Computed values

gas-phase addition MoO2Br2 + SiCl(CH3)3 → MoO(Si(CH3)3(O))Br2Cl; ωB97X-D3(BJ); entropy of reaction at 298 K and 1 bar -172.9 J/(mol K); zero-point energy correction to the reaction enthalpy 3.7 kJ mol⁻¹
V(110)/W(110) interface between bcc V and bcc W, lower crystal first, 9:8 ratio of surface cells, max. strain 0.1%, 19° between close-packed directions of adjacent crystals; LDA + Landauer transport (remark: the same calculation in r2SCAN missed its lab check; an idealized interface; its magnetic state is unsure); AR 1.23 fΩ m²; mean probability of electron backscattering into the lower V for incidence from that side 76.8 %; average electron reflection coefficient, incident from the top W 45.7 %; specific Landauer conductance (per unit area) 0.4993 ×10¹⁵ S/m²
monoclinic HfO2 [P21/c], Ba on Hf's site next to interstitial F, charge 0, spin 1/2, about C1 symmetry, nucleus: Hf with 7 O at 2.05 to 2.19 Å, 2.08 Å from the atom with the most spin; DD-PBE0 on HSE06 geometries (remark: a lower, rearranged state exists); site spin magnetisation (Voronoi-cell integration) -0.018 electrons
reactant complex of the gas-phase abstraction Ir(Me-amd)(CO)2 + NH2 → Ir(CH3NC(CH2)NCH3)(CO)2 + NH3, doublet; Me-amd: N,N'-dimethylacetamidinate; PW6B95-D3(BJ)//ωB97X-D3(BJ) (remark: not checked against measurements); relative enthalpy at 298 K (vs. separated reactants) -17.0 kJ mol⁻¹
bilayer of PtSSe (S-Pt-Se from the bottom) on GaS midway between AbbA BaC and AbbA CbA stacking, stacking listed bottom to top, anions in uppercase, layers strained to a common in-plane lattice constant; optB86b-vdW (remark: not checked against measurements); electrostatic potential difference (vacuum above minus vacuum below) 561.1 mV
alpha-quartz SiO2, Va_Si-C_Si, charge -3, spin 1/2, about C1 symmetry, nucleus: C with 3 O at 1.20 to 1.35 Å, part of the defect, 8.78 Å from the atom with the most spin; r2SCAN on HSE06 geometries (remark: HSE06, which gave the structure, may spread the hole too far; in a test radical the isotropic part was over 25% off the all-electron value); A_iso(¹³C) 0.00 MHz; dipolar ¹³C hyperfine coupling constant T (A∥ = a_iso + 2T) 0.06 MHz
gaseous MoClBr2, name: dibromochloromolybdenum; binary-encounter-Bethe (BEB) theory on G0W0 levels//ωB97X-D3(BJ) (remark: not checked against measurements); total ionisation cross section σ_ion for 70 eV electrons 17.0 Å²; total ionisation cross section σ_ion for 100 eV electrons 16.1 Å²; total ionisation cross section σ_ion for 200 eV electrons 12.3 Å²; total ionisation cross section σ_ion for 500 eV electrons 6.99 Å²; total ionisation cross section σ_ion for 1000 eV electrons 4.18 Å²
free-standing fluorite-type CeO2 (Fm-3m) nanosheet with (111) faces and 5 cation layers, both in-plane lattice parameters strained by -2%, bare faces; r2SCAN+rVV10 (remark: not checked against measurements; the k-mesh can miss a band edge); average ionization potential of the two surfaces 6.83 eV; electron affinity averaged over both surfaces 4.60 eV; theoretical electronic band gap (counting any surface states) 2.23 eV
Cu2Al3 [P-3m1], free-standing 0.99 nm diameter [10-10] nanowire, 38 atoms per repeat, as Al22Cu16; RPBE on rescaled r2SCAN geometries (remark: this method missed its lab check on elements' work functions; run without spin, though it may be magnetic); Φ 4.27 eV
amorphous mixed oxide of indium, gallium and zinc in the atomic proportions 1:2:1, O atom (bonded to 2 In and 1 Ga; 2.56 Å from the defect) at an O vacancy holding one H (charge -1; as H on metal; the missing O was bonded to 2 In and 1 Ga; nearest metals Zn at 1.6 Å, Ga at 1.7 Å, In at 2.3 Å, In at 2.5 Å and In at 3.7 Å); HSE06 on r2SCAN geometries (remark: such values missed their lab check; a learned potential made the glass; metals trap two of the electrons, and in HSE06 such forms are almost never as stable as charge +1); C_Q (e²qQ/h) of ¹⁷O 6.68 MHz
CH3O coadsorbed with acac on Rh(111) (acac preadsorbed at 1.9 nm⁻²), 1.57 nm² cell, acac: acetylacetonate; r2SCAN+rVV10//rev-vdW-DF2 (remark: the same calculation in rev-vdW-DF2 missed its lab check on clean surfaces; the slab's lower magnetic state isn't used); formation energy referenced to gas-phase CH4, H2O and H2 0.79 eV
single W adatom on the Ta_0.75Mo_0.25 top layer of Ta(110); r2SCAN+rVV10 (remark: this method missed its lab check on metal adatoms; the program warned about an electronic state; the added element's arrangement is assumed); energy of adsorption from the free atom (negative for stable adsorption) -6.675 eV